First-principles data

bare Cu(110), bis(ethylcyclopentadienyl)ruthenium adsorbed, 1.08 nm² cell
functional: r2SCAN+rVV10
remark: crowded by its periodic images
shortest distance from the molecule's C to the surface's Cu: 2.32 Å
net Bader charge of the adsorbed molecule: -0.02 e